When intact adsorbed Zr(NMe2)4 on bare NiSi(010), in the setting Pnma, whose b is the shortest axis (coverage 0.44 per nm²) is calculated with r2SCAN on r2SCAN+rVV10 geometries (remark: the thin slab distorts; the surface is metastable, as it has a lower form; partly dissociated, with a bond stretched by over 18%), the work function with the adsorbate present is 3.79 eV. When an adatom of Ti on free-standing monolayer MoS2 (2H) under 2% biaxial compression is calculated with rev-vdW-DF2 (remark: the same atoms are lower as another defect; not checked against measurements), the neutral defect formation energy (hcp titanium reference) is 2.72 eV. When the band of the C-H stretch of CH3 bonded to N (the higher in wavenumber of 2 such; 2 modes per cell) at the reacting site before the step NMe2* → MeN=CH2* + H* (earlier: NMe2 is adsorbed alone) on Ru(0001) with no preadsorbed species (1.0 nm² per periodic cell) is calculated with rev-vdW-DF2, the average bond length for the stretching mode is 1.108 Å. When a C atom (bonded to N and 3 C; one of 2 alike) of intact adsorbed SiH2(NHtBu)2 on TiSi2(001) (Strukturbericht C54, clean surface) (surface coverage 0.64 nm⁻²) is calculated with r2SCAN ΔSCF on r2SCAN+rVV10 geometries (remark: not checked against measurements; the thin slab distorts; the surface is metastable, as it has a lower form; at best metastable, as a reacted form is lower), the initial-state part of the C 1s shift (relative to C bonded to N and 3 C in gaseous SiH2(NHtBu)2, after adding the adsorbate-free surface's work function) is 0.85 eV. We ran ωB97M-V/SMD//B3LYP-D4 on the first transition state for Al–O bond cleavage in AlF2(H2O)-OAl(OH)2(H2O) (Al2O3 cluster model) by HF in water (3 further explicit waters, etchant at 1 mol/L, a path on which the metal first binds the new group; at this point: Al-F forms) and found that its WBI(Al–O_leaving) is 0.46, its intrinsic atomic orbital (IAO) charge on the Al center is 1.60 e, its IAO partial charge of the leaving oxygen atom is -0.89 e and its WBI(Al–F, forming) is 0.12. When SiCl3OCH3 adsorbed on a Si-terminated ZrSi2(021) slab (axes c < a < b) is calculated with RPBE//rev-vdW-DF2 (remark: the same calculation in rev-vdW-DF2 missed its lab check; an adsorbed state has a lower form, perhaps behind a barrier), the adsorption energy E_ads (negative = bound) is 0.24 eV and the formation energy w.r.t. CH4(g), H2O(g), SiH4(g), HCl(g) and H2(g) is -1.31 eV. We ran HSE06-D3(BJ)//r2SCAN+rVV10 on the reaction Hf(OiPr)* + F* + iPrOH(g) → Hf(OiPr)2* + HF(g) at a top Hf atom (originally bonded to 6 F) on (100) facet of HfF4 (1.52 nm² slab cell) (remark: not checked against measurements; a state may be metastable) and found that its reaction energy of ligand uptake is 0.10 eV. When an O atom (bonded to 3 In and 1 Zn at 1.96 to 2.63 Å) in amorphous In-Ga-Zn-O (In:Ga:Zn = 2:1:2) (quenched, defect-free, sample ID 6) is calculated with r2SCAN with semicore states (remark: such values missed their lab check; a learned potential made the glass), the ¹⁷O C_Q is 5.01 MHz. When the ligand transfer Cl* + Zn(CH3)2 → CH3* + ZnCl(CH3), which hands CH3 to a top Hf atom (originally bonded to 4 O and 3 Cl) on Cl-terminated m-HfO2(-111) (9.2 Cl nm⁻²) (1.31 nm² slab cell) is calculated with r2SCAN+rVV10 (remark: a far lower form of the product probably exists; includes the strain of a crowded layer; the product has a lower form), the d_C-Hf (new bond, product) is 2.28 Å. When Cd migration by the vacancy mechanism in Zr (P63/mmc) (on Zr's site, paired with a vacancy of Zr) is calculated with RPBE on r2SCAN geometries (remark: not checked against measurements), the migration energy in the (001) plane is 0.75 eV, the upper limit on the migration energy for diffusion in all three dimensions is 0.79 eV, the energy of the highest solute–vacancy exchange transition state above the lowest-energy solute–vacancy pair is 0.70 eV and the solute–vacancy binding energy (positive = attractive) is 0.08 eV. When the complex formed by a La atom occupying a Hf lattice site and a N atom occupying an O lattice site in zircon-type hafnium orthosilicate (global-minimum configuration found for each charge state) is calculated with DD-r2SCAN (remark: the pair may not be bound; not checked against measurements), the relaxation volume of the defect with charge -2, electron chemical potential at the VBM is 21.6 Å³, the relaxation volume of the defect with charge -2, electron chemical potential at the CBM is 13.8 Å³, the biaxial strain coefficient of the formation energy ((001) plane, tensile strain positive) in charge state -2, Fermi energy at the valence-band maximum is -423 meV/%, the dE_f/dε for uniaxial stress ∥ [100] (ε > 0 in tension, q = -2, E_F = E_VBM, min. over orientations) is -206 meV/% and the maximum strain derivative of the defect formation energy over orientations, uniaxial tension along [100], charge state -2, Fermi level at the VBM is -195 meV/%. When an In atom (bonded to 5 O and 1 H; to 6 O without the defect; 1.99 Å from the defect) at an O vacancy holding two H (charge 0; as two H on metals; the missing O was bonded to 4 In; nearest metals In at 1.9 Å, In at 2.1 Å, In at 2.4 Å, In at 2.6 Å and In at 3.4 Å) in non-crystalline In-Zn oxide of metal composition In:Zn = 2:1 is calculated with r2SCAN (remark: such values missed their lab check, which had only other elements; a learned potential made the glass; the sign means little, as η is near 1), the ¹¹⁵In C_Q is -165 MHz and the asymmetry parameter η of the electric field gradient tensor is 0.96. We ran RPBE//r2SCAN+rVV10 on the etch step (*Si)2(*SiH)Si• + CCl4(g) → (*Si)2(*SiH)SiCl + CCl3(g) (the dangling bond taking Cl from CCl4) on Si(100)(2×1) with two H atoms per dimer (one on each Si) (A_cell = 1.18 nm²) (remark: r2SCAN+rVV10 missed its lab check on barriers; no saddle was found; semilocal DFT tends to lower or remove radicals' barriers; the barrier from the intact adsorbed state is unknown) and found that its effective activation energy E_a,eff (largest rise from any state to any subsequent state, desorption included) is 0.00 eV. When vacancy-assisted Rh migration in niobium diboride (#191) (replacing niobium, with a niobium-site vacancy as its partner) is calculated with optB86b-vdW on r2SCAN geometries (remark: the same calculation in r2SCAN missed its lab check), the activation energy of diffusion at a fixed vacancy concentration is 4.58 eV. We ran r2SCAN+rVV10 on the ligand transfer F* + SOCl2 → Cl* + SOFCl, which hands Cl to a top Mg atom (originally bonded to 5 F) on MgF2(110) (1.58 nm² cell) (remark: the product has a lower form) and found that its change in zero-point energy from the separated reactants to the separated products is 0.01 eV. We ran LAK on r2SCAN geometries on an O atom (bonded to 1 In and 2 Ga; 2.38 Å from the defect) at an O vacancy (charge +2; the missing O was bonded to 3 Ga; nearest metals Ga at 1.9 Å, Ga at 2.1 Å, Ga at 2.4 Å, Ga at 3.1 Å and In at 3.3 Å) in non-crystalline In-Ga oxide of metal composition In:Ga = 1:2 (remark: such values missed their lab check; a learned potential made the glass) and found that its ¹⁷O C_Q is 3.79 MHz. We ran harmonic transition-state theory on r2SCAN+rVV10//rev-vdW-DF2 on the reaction Hf(NH2)(Cp)* → Hf(NH2)* + (Cp)* on Hf/N-terminated HfN(100) (remark: the same calculation in rev-vdW-DF2 missed its lab check on barriers; the saddle has no imaginary mode on a rigid slab; close to its periodic image, so may depend on the cell's size; DFT didn't follow the whole path) and found that its log10(k_1/s⁻¹), forward step, T = 200 °C is -5.5, its log10(k_1/s⁻¹), forward step, T = 300 °C is -2.3, its log10(k_1/s⁻¹), forward step, T = 400 °C is 0.0 and its log10 of the reverse rate constant in s⁻¹ at 300 °C, per site at unit coverages is 7.5. We ran r2SCAN+rVV10 on Hf0.75Zr0.25O2:Si (Pca2₁, Si on 6.25% of cation sites) (zero stress, single Hf23Zr7Si2O64 SQS, single domain, axis 1 ∥ long axis, axis 3 ∥ P (fluorite reference)) (remark: not checked against measurements) and found that its piezoelectric tensor component e33 is -2.10 C/m2, its piezoelectric tensor component e31 is -2.48 C/m2, its piezoelectric tensor component e32 is -1.63 C/m2, its piezoelectric tensor component e15 is -0.57 C/m2 and its piezoelectric tensor component e24 is 0.77 C/m2. When Si–N bond cleavage by aqueous OH⁻ in the silicon nitride cluster model SiF3-N(SiH3)2 (explicit solvation by 6 further H2O, 1 mol dm⁻³ etchant, associative mechanism as an alternative to the lowest route found) is calculated with LC-ωPBE-D3(BJ)/SMD//B3LYP-D4 (remark: this method missed its lab check; rough, as a constrained structure stands in for a saddle; ωB97M-V's Si-N barriers are far below those from measured etch rates), the ΔG‡ at 25 °C (maximum rise in G from the reactants or any prior minimum) is 72.9 kJ mol⁻¹. We ran optB88-vdW on rev-vdW-DF2 geometries on an ordered monolayer of the phosphonic acid C10H6F17O3P (R-PO(OH)2 → RPO3H* + H*, R = 1H,1H,2H,2H-perfluorodecyl, H* on a surface anion) on clean β-Ga2O3 (010) surface (2.91 molecules/nm², 2 per cell) (remark: not checked against measurements; the uncoated surface has a lower, rebuilt form; protons moved, so the layer isn't quite the equation's product; includes a rearrangement of the surface) and found that its average reaction energy per adsorbate (uncoated surface and gas as reference, negative = favourable) is -5.00 eV. We ran r2SCAN+rVV10 on a Pd atom (in a molecule with no bond to the surface; bonded to 4 O) of intact adsorbed Pd(acac)2 on silanol-terminated SiO2 (α-cristobalite, (101) face) with 4.9 single ≡Si–OH sites per nm² (surface coverage 0.61 nm⁻²) and found that its smallest bond length d(Pd–O) is 1.97 Å, its d_max(Pd–O) is 1.99 Å and its height above the topmost non-hydrogen atom of the adsorbate-free surface is 1.8 Å. When the band of the C-H stretch of CH bonded to two C and Ir (the lower in wavenumber of 2 such; one mode per cell) at the reacting site after the step RuCp2 → Ru(C5H5)* + C5H5* on Ir(111), with a quarter layer of O in fcc hollows (2×2) (1.0 nm² cell) is calculated with PBEsol (remark: not checked against measurements; the product may have lower forms), the integrated IR absorption intensity per cell, polarised along the surface normal is 0.1 km/mol. We ran DD-RSH-CAM on an interstitial Cl atom in ordered Mg0.5Zn0.5Se (#115) (atomically ordered alloy) (remark: a lower state may be missing; the guest may have taken a host atom's site; this method missed its lab check) and found that its (+/−) transition level above the valence band is 1.95 eV and its (+/−) transition level below the conduction band is 1.80 eV. When the ligand transfer F* + AlCl(CH3)2 → CH3* + AlFCl(CH3), which hands CH3 to a top Sc atom (originally bonded to 6 F) on ScF3(100) at its sixfold site (1.62 nm² cell) is calculated with RPBE//r2SCAN+rVV10 (remark: not checked against measurements), the energy of the deepest minimum found relative to the separated reactants is -0.92 eV and the reaction energy from the deepest bound state found to the separated products is 1.65 eV.